Computed values

Task: estimate the AM05 result for ZnCNi3 in Pm-3m.
Answer: density of states within about 0.2 eV of the Fermi level 0.816 states/eV per atom

Q: What does r²SCAN give for CrB-type TaB?
A: The density of states within about 0.2 eV of the Fermi level is 0.198 states/eV per atom, the mean Fermi velocity is 6.796 10⁵ m/s, the Drude plasma energy (mean over directions) is 5.171 eV and the resistivity times mean free path, ρλ (mean over directions) is 14.29 10⁻¹⁶ Ω m².